DFT results

Q: What does PBE+D3(BJ) give for an As dopant on a S site (next to 3 Ta) in Mo1 S4 Ta1 in #187 (1 in every 16 substituted)?
A: The density of states within about 0.4 eV of the Fermi level is 0.367 states/eV per atom.

Task: estimate the PBE result for a Co dopant on a Ru site (next to 3 Pt and 9 Ru) in Pt1 Rh1 Ru2 in #156 (25% Co-doped).
Answer: density of states within about 0.4 eV of the Fermi level 1.241 states/eV per atom, spin polarisation near the Fermi level -5.28 %, net spin moment of the cell 2.021 μB and largest spin moment on one atom 1.641 μB

Q: What does LDA give for a neutral Si-on-Ge antisite defect in Ge1 Si1 Sn2 in #156 (supercell size: 36 atoms)?
A: The density of states within about 0.4 eV of the Fermi level is 0.258 states/eV per atom.

Task: estimate the PBEsol result for a N dopant on a C site in Ag2 Ba2 C1 S1 in #187 (1 in every 4 substituted) (remark: doubtful).
Answer: density of states within about 0.4 eV of the Fermi level 0.244 states/eV per atom

Task: estimate the r²SCAN result for Ge2 Ir3 La1 in #191.
Answer: density of states within about 0.4 eV of the Fermi level 0.314 states/eV per atom

Q: What does TPSS give for Be in #63?
A: The density of states within about 0.4 eV of the Fermi level is 0.066 states/eV per atom.

Task: estimate the PBEsol result for Si6 Ta1 Ti1 V1 in #3.
Answer: density of states within about 0.4 eV of the Fermi level 0.319 states/eV per atom

Q: What does r²SCAN give for a Hf dopant on a Zr site in Mo2 Zr1 in #141 ((001)-oriented, in-plane biaxial strain of -0.8%, 1 of 8 sites doped)?
A: The density of states within about 0.4 eV of the Fermi level is 0.574 states/eV per atom.

Q: What does PBE+D4 give for neutral interstitial Sr in Al2 Si2 Sr1 in #164 (supercell size: 45 atoms)?
A: The density of states within about 0.4 eV of the Fermi level is 0.157 states/eV per atom.

Q: What does PBEsol give for Mn substituting for Ti (site 6 of 8) in Ti4AlCN2 in P3m1 (4.17% Mn) (remark: doubtful)?
A: The density of states within about 0.4 eV of the Fermi level is 0.407 states/eV per atom.

Task: estimate the revTPSS result for Ru4AsP in P4mm.
Answer: density of states within about 0.4 eV of the Fermi level 1.016 states/eV per atom

Task: estimate the PBEsol result for Fe1 Sb2 in #58.
Answer: density of states within about 0.4 eV of the Fermi level 0.715 states/eV per atom

Q: What does PW91 give for a Si dopant on a Ga site in Au1 Ga1 in #62 (12.5% Si-doped) (remark: doubtful: the k-mesh, or the interpolation on it, may be too coarse)?
A: The density of states within about 0.4 eV of the Fermi level is 0.293 states/eV per atom.

Q: What does PBE give for a sheet of CdNi3O4?
A: The density of states within about 0.4 eV of the Fermi level is 0.701 states/eV per atom, the spin polarisation near the Fermi level is -55.89 % and the largest spin moment on one atom is 0.998 μB.

Task: estimate the PBEsol result for Mo7 N8 W1 in #25.
Answer: density of states within about 0.4 eV of the Fermi level 0.404 states/eV per atom

Q: What does PBE give for a P dopant on an O site (next to 2 Ru and 1 W) in O4 Ru1 W1 in #65 (12.5% P-doped)?
A: The density of states within about 0.4 eV of the Fermi level is 0.365 states/eV per atom.